First-principles data

[r²SCAN] rhombohedral NiRh3Cd2 in R-3m, (10-17) face, spin-unpolarized: surface energy = 1.7 J/m²
[r²SCAN] tetragonal LiHf3N4 in I4/mmm, (001) face: surface energy = 1.5 J/m²
[r²SCAN] monoclinic Zr2S3 in C2/m, (131) face: surface energy = 0.6 J/m²
[r²SCAN] orthorhombic TaGe in Immm, (110) face: surface energy = 1.6 J/m²
[r²SCAN] orthorhombic Mn2Co3Si in Cmmm, (001) face: surface energy = 2.4 J/m²
[r²SCAN] Rb2ZnSnS4 in I-4, (100) surface: surface energy = 0.3 J/m²
[r²SCAN] cubic Nb6PdPt in Pm-3, (312) face: surface energy = 2.5 J/m²
[r²SCAN] triclinic Ga7Re(BF4)8 in P1, (-111) face: surface energy = 0.1 J/m²
[r²SCAN] Nb2C in P-3m1, (01-12) surface: surface energy = 2.7 J/m²
[r²SCAN] LaAu2Ga2 in P4/nmm, (101) surface (remark: perhaps lowered by a distortion): surface energy = 1.1 J/m²
[r²SCAN] cubic Zr6Pd7Al16 in Fm-3m, (211) face: surface energy = 1.9 J/m²
[r²SCAN] tetragonal CePtSi in I4_1md, (105) face: surface energy = 1.3 J/m²